Computed values

compound	symmetry	method	result
CsBaP₃	C2/m	r2SCAN+rVV10 shifted to the HSE06 gap	refractive index along the b axis at 589 nm 2.84; n (λ = 589 nm, E at 4° to c) 2.90; index of refraction at 589 nm approximately perpendicular to the bc-plane 3.15
TbYO₂(O₂)	Cm	r2SCAN shifted to the HSE06 gap	refractive index along the b axis at 589 nm 1.90; n (λ = 589 nm, E at 40° to c) 1.90; index of refraction at 32° to the a-axis for a wavelength of 589 nm 2.05
Fr₂PdP₂	Cmcm	r2SCAN+rVV10 shifted to the HSE06 gap	index of refraction along a at a wavelength of 589 nm 2.84; refractive index along the b axis at 589 nm 3.98; refractive index along the c axis at 589 nm 4.64
Li₂UI₆	P-31c	r2SCAN+rVV10 shifted to the HSE06 gap	ordinary-ray index of refraction at a wavelength of 589 nm 2.14; refractive index along the c axis at 589 nm 2.10
AgMn(PO₄)₂	C2/m	r2SCAN+U shifted to the HSE06 gap	index of refraction at 40° to the a-axis for a wavelength of 589 nm 2.28; refractive index along the b axis at 589 nm 2.32; n (λ = 589 nm, E at 43° to c) 2.87
C₁₃H₁₀N₂O₈	P-1	r2SCAN+rVV10 shifted to the HSE06 gap	index of refraction at 589 nm approximately perpendicular to the bc-plane 1.62; refractive index for 589 nm light polarised at an angle of 25° to the b-axis 1.84; n (λ = 589 nm, E at 23° to c) 1.97
ZnVO(AsO₄)	Pnma	r2SCAN shifted to the HSE06 gap	index of refraction along a at a wavelength of 589 nm 1.80; refractive index along the b axis at 589 nm 1.89; refractive index along the c axis at 589 nm 1.86
Rb₂HfGe₃O₉	P6₃/m	r2SCAN shifted to the HSE06 gap	ordinary-ray index of refraction at a wavelength of 589 nm 1.70; refractive index along the c axis at 589 nm 1.74
BeGa2I4	Cm	r2SCAN+rVV10 shifted to the HSE06 gap	n(589 nm, E ⊥ ab) 2.49; refractive index along the b axis at 589 nm 2.56; index of refraction along a at a wavelength of 589 nm 2.66
C₁₄H₁₆F₃NO₂	P-1	r2SCAN+rVV10 shifted to the HSE06 gap	refractive index for 589 nm light polarised at an angle of 8° to the b-axis 1.59; index of refraction at 15° to the a-axis for a wavelength of 589 nm 1.71; n (λ = 589 nm, E at 34° to c) 1.75
LiNpSn2Cl8	P-1	r2SCAN+rVV10 shifted to the HSE06 gap	refractive index for 589 nm light polarised at an angle of 49° to the b-axis 1.92; index of refraction at 35° to the a-axis for a wavelength of 589 nm 1.95; n (λ = 589 nm, E at 31° to c) 2.00
KAuH	C2/m	r2SCAN shifted to the HSE06 gap	refractive index along the b axis at 589 nm 2.10; index of refraction at 32° to the a-axis for a wavelength of 589 nm 2.14; n (λ = 589 nm, E at 31° to c) 2.54
Sr₂CaBr₆	P4₂/mnm	r2SCAN+rVV10 shifted to the HSE06 gap	ordinary-ray index of refraction at a wavelength of 589 nm 1.73; refractive index along the c axis at 589 nm 1.76
Sr₂Y₄Cu₂Fe₂O₁₃	C2/c	r2SCAN+U shifted to the HSE06 gap	refractive index at 589 nm normal to the bc plane 2.04; refractive index along the c axis at 589 nm 2.22; refractive index along the b axis at 589 nm 2.24
C₁₂H₂₄HgI₂O₆	C2/m	r2SCAN+rVV10 shifted to the HSE06 gap	refractive index along the b axis at 589 nm 1.69; index of refraction at 34° to the a-axis for a wavelength of 589 nm 1.69; n (λ = 589 nm, E at 12° to c) 1.89
PdC₁₀N₂H₈Cl₄	P-1	r2SCAN+rVV10 shifted to the HSE06 gap	index of refraction at 15° to the a-axis for a wavelength of 589 nm 1.65; refractive index for 589 nm light polarised at an angle of 42° to the b-axis 1.89; n (λ = 589 nm, E at 27° to c) 2.06
CaRe3(OH)3S4·3H2O	P-3	r2SCAN+rVV10 shifted to the HSE06 gap	ordinary-ray index of refraction at a wavelength of 589 nm 2.54; refractive index along the c axis at 589 nm 2.49
PbCoBr₄	Cmcm	r2SCAN+U+rVV10 shifted to the HSE06 gap	index of refraction along a at a wavelength of 589 nm 2.07; refractive index along the b axis at 589 nm 2.14; refractive index along the c axis at 589 nm 2.17
CsYScI₆	C2	r2SCAN+rVV10 shifted to the HSE06 gap	index of refraction at 23° to the a-axis for a wavelength of 589 nm 1.85; n (λ = 589 nm, E at 26° to c) 1.94; refractive index along the b axis at 589 nm 2.20
Rb₄TeS	P4/mmm	r2SCAN+rVV10 shifted to the HSE06 gap	ordinary-ray index of refraction at a wavelength of 589 nm 1.93; refractive index along the c axis at 589 nm 1.95
RbKSeS	P3m1	r2SCAN+rVV10 shifted to the HSE06 gap	ordinary-ray index of refraction at a wavelength of 589 nm 1.79; refractive index along the c axis at 589 nm 2.14
PuBrF₂	Cmcm	r2SCAN shifted to the HSE06 gap	index of refraction along a at a wavelength of 589 nm 1.82; refractive index along the b axis at 589 nm 1.97; refractive index along the c axis at 589 nm 1.74
RbKCo₂Cl₈	P-1	r2SCAN+U+rVV10 shifted to the HSE06 gap	refractive index for 589 nm light polarised at an angle of 52° to the b-axis 1.90; index of refraction at 23° to the a-axis for a wavelength of 589 nm 1.94; n (λ = 589 nm, E at 37° to c) 1.95
Rb₂NaPbF₆	I4/m	r2SCAN shifted to the HSE06 gap	ordinary-ray index of refraction at a wavelength of 589 nm 1.45; refractive index along the c axis at 589 nm 1.31